Simulation summary

Formula & Space group & Theory & Result \\
\hline
NaCl-type BaO & - & DFT-r2SCAN & minimum Ba–O interatomic distance 2.77 angstrom \\
PdTiSe4 & P2/m & r2SCAN+rVV10 & minimum Pd–Se interatomic distance 2.52 angstrom; minimum Ti–Se interatomic distance 2.54 angstrom \\